DFT results

| Compound | Space group | Case | Method | Theoretical minimum direct band gap [eV] |
|---|---|---|---|---|
| ordered Mg0.5Cd0.5Te | R3m, #160 | - | DFT (PBEsol) | 1.217 |
| In2HfCl2Br4 | C2/m, #12 | (001) surface plane, 17.9 Å slab | OFR2 | 3.043 |